1. Al$_3$CaLiN$_4$ (I4$_1$/a, tetragonal): r²SCAN with independent particles and HSE06's gap, at 589 nm refractive-index anisotropy Δn at 589 nm (when below the direct energy gap) 0.054, refractive index at 589 nm (for photon energies below the direct gap) 2.13
2. NaBaPtH5 (Imm2): r2SCAN meta-GGA electronic contribution to the dielectric constant 4.66, frequency of the lowest Γ-point optical mode 72 1/cm, maximum zone-center phonon frequency with LO-TO splitting 2066 1/cm, average polar-mode frequency ⟨ω⟩ 95 1/cm
3. SnCsI$_2$Cl (Pnma, orthorhombic): r²SCAN+rVV10 m$_h$* along the heaviest direction 4.73 m_e, splitting between the top two valence bands at the VBM 0.09 eV, minimum energy separation to the next conduction band for states near the CBM 0.00 eV, closest approach in energy of the top valence band to the next lower band around the VBM 0.00 eV, abs(E$_c$↑ − E$_c$↓) 0.00 eV, depth of the highest opposite-spin valence state below the valence band maximum 0.00 eV
4. LiSi8 (P-6m2): r2SCAN meta-GGA volume 18 Å3/atom